B(CH₃)(OCH₃)₂ + CH₃OH → B(OCH₃)₃ + CH₄ TS (protolysis, gas phase), on the singlet surface by ωB97X-D3(BJ) -> breaking B–C bond length 1.86 Å, Mayer bond order of the scissile boron–carbon bond 0.72, breaking H–O bond length 1.18 Å, Mayer bond order of the scissile hydrogen–oxygen bond 0.45, d(B–O) of the forming bond 1.58 Å, Mayer bond order (MBO) of the B–O bond being formed 0.69
intermediate of the gas-phase ligand exchange Mo(CH2CHCH2)Cp(CO)2 + BCl3 → MoCpCl(CO)2 + BCl2CH2CHCH2, in the singlet state, with the new bonds and those yet to be cleaved by ωB97X-D3(BJ) -> r(B–C) for the bond made in the reaction 1.60 Å, B–C Mayer BO (bond made in the reaction) 1.09